DFT results

formula, symmetry, case, functional, remark, result
ScHfCoZn, "P4mm, no. 99", spins alternating (110) planes, r2SCAN, doubtful, maximum atom-resolved spin moment 1.155 μ_B
Ba3SrTa4Ir4, I4mm, -, SG4, -, density of states within about 0.4 eV of the Fermi energy 0.864 states/eV per atom